Simulation summary

[r²SCAN shifted to the HSE06 gap] Cu2HfSe2S (space group C2/m, No. 12): refractive index at long wavelengths = 2.95, electronic permittivity = 8.71, refractive index at 589 nm = 3.41, birefringence at long wavelengths = 0.130, birefringence at 589 nm = 0.313, onset of direct absorption at 1 per μm = 1.70 eV
[r²SCAN+rVV10] BaPdSb (space group P63/mmc): field gradient Vzz (Ba) = -5.66 ×10²¹ V/m², field gradient's asymmetry (Ba) = 0.00, quadrupole coupling size (Ba) = 32.3 MHz, highest NQR line (Ba) = 16.2 MHz, field gradient Vzz (Pd) = 3.86 ×10²¹ V/m², field gradient's asymmetry (Pd) = 0.00
[HSE06 hybrid DFT] NaRuCl6 (space group R-3m, No. 166): calculated least direct gap = 1.94 eV
[r2SCAN meta-GGA] Na2UPuN4 (space group P2/m): site moments (U) = 0.13 μB, site moments (Pu) = 3.61 μB